First-principles data

α-SnS, +2% [001] uniaxial strain, lateral dimensions fixed by DFT-PBEsol (remark: doubtful: it relaxed to a cell whose proportions differ from the given one's by over 8%) → energy difference ΔE with respect to the unstrained lattice 1.230 meV atom⁻¹, uniaxial normal stress (compression negative) 0.809 GPa
MgCd2BiClI2 (Pm) by DFT-HSE06 → calculated bandgap energy 0.66 eV